formula  symmetry  system  theory  remark  result
gas-phase ion-pair formation e⁻ + HfCp2(OMe) → HfCp(OMe)⁺ + Cp⁻ + e⁻  -  -  ωB97M-V//ωB97X-D3(BJ)  not checked against measurements  thermochemical threshold energy at 0 K 8.51 eV
low-density amorphous structure of InGaZnO4 at 5.53 grams per cubic centimetre  -  O atom (bonded to 3 In; 1.82 Å from the defect) at an O vacancy holding two H (charge +2; as one H on metal and a hydroxyl; the missing O was bonded to 3 In and 1 Ga; nearest metals Ga at 1.9 Å, In at 2.3 Å, In at 2.4 Å, In at 2.6 Å and In at 3.5 Å)  r²SCAN  not checked against measurements; a learned potential made the glass; includes a lasting rearrangement of the glass; without the cell's charged background, about 0.2 eV higher per unit of positive charge; with the core hole its sign may differ  initial-state O 1s binding-energy shift (relative to its element's mean in the defect-free film) 0.02 eV; initial-state O 1s binding-energy shift (relative to the same atom without the defect) 0.42 eV
one Re atom on a free-standing pristine ZrS2 monolayer with the octahedral 1T structure  -  -  rev-vdW-DF2 on r2SCAN+rVV10 geometries  the same calculation in r2SCAN+rVV10 missed its lab check; may not be converged; a second code binds it more weakly  binding energy (at its deepest site, against the free atom, positive if bound) 4.79 eV; energy relative to the free atom (at the transition state for passing through) -3.21 eV
gas-phase dissociative attachment (e + MoCl3(NH2) → NH2 + MoCl3⁻)  -  -  PBE0-D3(BJ)//ωB97X-D3(BJ)  not checked against measurements  thermochemical threshold energy at 0 K 0.64 eV
amorphous HfO2 surface with an OH density of 6.7 nm⁻²  -  MoO2Cl2 adsorbed on a full inhibitor layer of acetic acid (bound by AcOH + OH* → C2H3O2* + H2O; 6.7 per nm²), surface cell area 1.19 nm²  transition-state theory on HSE06-D3(BJ)//r2SCAN+rVV10  not checked against measurements; one patch of a glass that a learned potential made; with estimated vibrations  Arrhenius activation energy of molecular desorption (400 °C) 1.09 eV; log10 of the rate constant of molecular desorption in s⁻¹ (250 °C) 7.4; log10 of the rate constant of molecular desorption in s⁻¹ (400 °C) 9.8; log10 of the rate constant of molecular desorption in s⁻¹ (550 °C) 11.3
clean vicinal Si(001)-2×1 with rebonded SB steps  -  reaction C2H4(g) → C2H4* (addition to dangling bonds; one C atom bonds to each site) at the two atoms of the upper terrace's last dimer (bare Si and bare Si), 4.73 nm² supercell  r2SCAN+rVV10  the steps were kept buckled, though a level form with spins is lower in some methods  length of the new C-Si bond in the product (shorter of two) 1.93 Å; length of the new C-Si bond in the product (longer of two) 1.94 Å
Au adatom on freestanding pristine h-BN monolayer, biaxially stretched by 6%  -  -  rev-vdW-DF2 on r2SCAN+rVV10 geometries  not checked against measurements  barrier to pass through the sheet from where it lands 5.71 eV
dissociation of adsorbed C2H2 into adsorbed CHC and H on the Al/Rh-terminated RhAl(110) surface  -  -  harmonic transition-state theory on RPBE//rev-vdW-DF2  -  log10 of the forward rate constant in s⁻¹ (200 °C) -0.7; log10 of the forward rate constant in s⁻¹ (300 °C) 1.9; log10 of the forward rate constant in s⁻¹ (400 °C) 3.8; log10 of the backward rate constant in s⁻¹ (300 °C, per site at unit coverages) 5.1; log10 of the reaction probability per collision from the gas (300 °C) -0.7
an isolated pair of neutral Li and As atoms  -  lowest electronic state found, head-on collision, by centre-of-mass energy  scalar-relativistic CCSD(T)  not checked against measurements  distance of closest approach (at 1000 eV) 0.2749 Å; distance of closest approach (at 3000 eV) 0.1635 Å
interstitial H in amorphous In-Ga-Zn-O with an In:Ga:Zn atomic ratio of 1:3:6  -  sample #8, 154 atoms  r2SCAN + transition-state theory  a learned potential made the glass; the activation energy is too high, to judge by measurements  log10 of the defect's diffusivity in cm²/s (charge +1, at 100 °C) -17.2; log10 of the defect's diffusivity in cm²/s (charge +1, at 200 °C) -13.8; log10 of the defect's diffusivity in cm²/s (charge +1, at 300 °C) -11.5; log10 of the defect's diffusivity in cm²/s (charge +1, at 400 °C) -10.0
4-atom W cluster on α-cristobalite SiO2(101) at 4.9 F nm⁻²  -  lowest-energy geometry found, no chemical reaction with the support  GGA-PBEsol  the same calculation in r2SCAN+rVV10 missed its lab check; a much lower form may have been missed; rests on an intact structure that is metastable against reacting with the surface; a cluster reacted with the surface in this method  binding energy per atom against isolated adatoms (positive if bound) 4.59 eV; energy to detach one atom as an isolated adatom 6.23 eV; energy per atom relative to the bulk metal 4.47 eV; binding energy per atom against free atoms (positive if bound) 4.67 eV; energy to split into adsorbed clusters of 2 and 2 atoms 5.64 eV
SiOCH-capped hcp Ru(11-20) with a thin, melt-quenched cap  -  overlayer of 58 atoms/nm², configurational average (n = 2), 80 Å² surface supercell  r2SCAN + Boltzmann transport  this method missed its lab check; a learned potential made the layer; some of the deposited atoms didn't stay  diffuseness 1 - p of electron scattering (share of drift momentum lost, 0 if specular) 0.804; added resistivity times thickness per surface of a thick film (averaged over current directions) 6.19 μΩ cm nm; added resistivity times thickness per surface of a thick film (current along [0001]) 3.57 μΩ cm nm; added resistivity times thickness per surface of a thick film (current along [1-100]) 8.81 μΩ cm nm
the reaction SiIOCH(CH2N(CH3)2)(CH3)* → dmap* + SiI* on Ni/Si-terminated NiSi(111)  -  dmap: 1-dimethylamino-2-propoxide  harmonic transition-state theory on optB88-vdW//rev-vdW-DF2  the same calculation in rev-vdW-DF2 missed its lab check on barriers; close to its periodic image, so may depend on the cell's size; the barrier may be too low, as DFT didn't follow the whole path  log10 of the forward rate constant in s⁻¹ (200 °C) 11.0; log10 of the forward rate constant in s⁻¹ (300 °C) 11.2; log10 of the forward rate constant in s⁻¹ (400 °C) 11.4; log10 of the backward rate constant in s⁻¹ (300 °C, per site at unit coverages) 3.5
bare cubic TaN(100), distorted  -  F atom (bonded to Ta of the surface; F-surface Ta 1.91 Å; one of 2 alike) of reacted NF3 (split into N (on Ta) and 3 × F (on Ta)), coverage 0.65 per nm²  RPBE ΔSCF on r2SCAN+rVV10 geometries  not checked against measurements; the thin slab distorts; the surface is metastable, as it has a lower form; the slab is probably too thin, so it may be 0.4 eV off; other products may be lower  core-level F 1s binding-energy shift (relative to F bonded to N in gaseous NF3, after adding the adsorbate-free surface's work function) -7.30 eV
Ir(CH2CHCHCH2)* + O* → Ir* + CH2CHCHCH2O* on Ir(211)  -  -  r2SCAN+rVV10//rev-vdW-DF2  this method puts whole depositions too far uphill  reaction energy (each species adsorbed separately) 0.84 eV
wurtzite ZnO  -  substitutional chlorine impurity at the oxygen site (Cl_O), chemical potentials referenced to the elemental phases  r2SCAN with HSE06 band edges  not converged with the cell's size; not checked against measurements  formation energy with Fermi level in mid gap 0.72 eV; most stable charge with Fermi level in mid gap 1 e
CoCl2 + H → CoCl + HCl reaction with all species adsorbed on Co/Si-terminated CoSi(100)  -  -  rev-vdW-DF2  this method puts whole depositions too far uphill  reaction energy (each species adsorbed separately) 1.40 eV
amorphous Ga-Zn-O with Ga:Zn = 5:1  -  O atom (bonded to 2 Ga and 1 Zn; 2.50 Å from the defect) at an O vacancy holding one H (charge -1; as H on metal; the missing O was bonded to 2 Ga and 1 Zn; nearest metals Ga at 1.2 Å, Ga at 1.8 Å, Zn at 2.5 Å, Ga at 3.3 Å and Ga at 3.3 Å)  r²SCAN  such values missed their lab check; a learned potential made the glass; metals trap two of the electrons, and in HSE06 such forms are almost never as stable as charge +1; the sign means little, as η is near 1  quadrupole coupling C_Q of ¹⁷O 4.89 MHz; field-gradient asymmetry η 0.99
Zn2SnO4  P4122  Ga on Zn's site, on the 4a site with 6 O neighbours at a mean 2.13 Å  r2SCAN with HSE06 band edges  a further charge may be stable; this method missed its lab check  highest stable charge 1 e; lowest stable charge 0.00 e
3C-SiC  -  substitutional scandium impurity at the carbon site (Sc_C), q = +3, Sc relaxed into a vacancy–Sc_i-like complex, phonon–electron scattering omitted, n_def = 1 × 10^20 cm^-3  HSE06 (partly with r2SCAN force constants) + T-matrix and Boltzmann transport  the same calculation in r2SCAN missed its lab check on dopants that give free carriers; the defect's scattering is probably a little low; from a small supercell, whose images affect the defect strongly; rough, as an atom is too loosely held to be harmonic  mean phonon-defect scattering rate from the force-constant change alone (2 THz) 5.4 ns⁻¹; mean phonon-defect scattering rate from the force-constant change alone (3 THz) 3.6 ns⁻¹; mean phonon-defect scattering rate from the force-constant change alone (4 THz) 9.8 ns⁻¹; mean phonon-defect scattering rate from the force-constant change alone (6 THz) 110 ns⁻¹; mean phonon-defect scattering rate from the force-constant change alone (8 THz) 230 ns⁻¹; mean phonon-defect scattering rate from the force-constant change alone (12 THz) 180 ns⁻¹
P2(a) → 2 P(a) step on a Mo3Si(110) slab with Si termination  -  -  harmonic transition-state theory on r2SCAN+rVV10//rev-vdW-DF2  the same calculation in rev-vdW-DF2 missed its lab check on barriers  log10 of the backward rate constant in s⁻¹ (300 °C, per site at unit coverages) 7.2
the reaction 5 Ni(acac)2(g) + 13 Al(C2H5)3(g) → Ni5Al3(s) + 10 Al(C2H5)2(acac)(g) + 19 C2H4(g) + 19/2 H2(g)  -  acac: acetylacetonate  ωB97M-V with measured sublimation enthalpies and rev-vdW-DF2's formation energy of the solid  this method missed its lab check  reaction enthalpy at 298 K -13.66 eV
bare Co(0001) surface  -  reaction Mo(MeCp)(CO)2(NO) → C8H6MoNO3* + H* (by C-H scission; Mo(MeCp)(CO)2(NO) = dicarbonyl(methylcyclopentadienyl)(nitrosyl)molybdenum), surface cell area 0.84 nm²  r2SCAN+rVV10  this method missed its lab check on barriers; other bonds change too  activation barrier (from the adsorbed state) 1.35 eV; transition-state energy (relative to the separated reactants) -1.90 eV
a-Al2O3/a-InGaZnO4 stack  -  mean line of the regular O atoms inside the amorphous Al2O3 in a stack  HSE06 ΔSCF  one small model of the interface; the band offset between the layers probably has the wrong sign  core-level O 1s binding energy (from the valence band maximum of amorphous InGaZnO4, calibrated to one measured line) 528.22 eV
amorphous In-Zn oxide (In:Zn = 1:5)  -  60 Zn atoms, defect-free, quenched sample 1  r²SCAN  such values missed their lab check; a learned potential made the glass  mean size of the quadrupole coupling C_Q of ⁶⁷Zn (over all) 20.2 MHz; mean size of the quadrupole coupling C_Q of ⁶⁷Zn (over the 53 bonded to 4 O) 20.6 MHz; mean size of the quadrupole coupling C_Q of ⁶⁷Zn (over the 7 bonded to 5 O) 17.5 MHz
perovskite SrHfO3 with 1 Mg for Hf and 2 Ta for Hf in 8 formula units  -  lowest arrangement found, stress-free, space group P-1, pseudocubic axes a ≤ b ≤ c  DFT-LDA  the same calculation in PBEsol on the r2SCAN+rVV10 structure missed its lab check  optical permittivity along a 4.51; optical permittivity along b 4.48; optical permittivity along c 4.51
bare Ru(0001) surface  -  tetrakis(tert-butoxo)hafnium adsorbed on a full inhibitor layer of butylphosphonic acid (bound by BuPO3H2 → PC4H10O3* + ½ H2; 5.7 per nm²), less one molecule per cell,, surface cell area 1.57 nm²  transition-state theory on r2SCAN+rVV10  not checked against measurements; the reference layer relaxed to a lower form; with estimated vibrations  log10 of the rate constant of molecular desorption in s⁻¹ (150 °C) 11.7
amorphous In-Ga-Zn oxide (In:Ga:Zn = 4:2:3)  -  O atom (bonded to 2 In and 1 Zn; to 3 In and 1 Zn without the defect; 2.43 Å from the defect) at an O vacancy (charge +2; the missing O was bonded to 1 In, 1 Ga and 2 Zn; nearest metals Zn at 2.1 Å, In at 2.5 Å, Ga at 2.6 Å, Zn at 2.7 Å and Zn at 3.5 Å)  r²SCAN  such values missed their lab check; a learned potential made the glass; includes a lasting rearrangement of the glass  quadrupole coupling C_Q of ¹⁷O 6.05 MHz; field-gradient asymmetry η 0.22
antipolar orthorhombic Pbca ZrO2 with a scandium cation fraction of 12.5% and a compensating oxygen-vacancy concentration of 3.12% of O sites  -  stress-free, Zr28Sc4O62 SQS supercell, one configuration  HSE06 on r2SCAN+rVV10 geometries  not checked against measurements  theoretical band gap (counting any defect levels) 5.22 eV
Sc(C2H5)I2 + H → ScI2 + C2H6 reaction with all species adsorbed on Al/Sc-terminated Al3Sc(111)  -  -  optB88-vdW//rev-vdW-DF2  the same calculation in rev-vdW-DF2 missed its lab check; the saddle is only one stage's, and another may be higher; DFT didn't follow the whole path  activation barrier from the separately adsorbed reactants 0.80 eV
isolated neutral Ba–Ir diatomic system  -  positive sign corresponds to δ+ on Ir, lowest electronic state obtained  scalar-relativistic r2SCAN  -  dipole moment (1.5 Å apart) -4.98 D; dipole moment (1.6 Å apart) -5.26 D; dipole moment (1.8 Å apart) -5.83 D; dipole moment (2 Å apart) -6.43 D; dipole moment (2.2 Å apart) -7.10 D
gas-phase dissociation Co(CO)(NO)(CNMe)⁻ → Co(CO)(NO) + CNMe⁻ (as loosely held pieces)  -  CNMe: methyl isocyanide  ωB97M-V//ωB97X-D3(BJ)  not checked against measurements; the double hybrid and the other functionals disagree; spin-contaminated  dissociation energy at 0 K 2.67 eV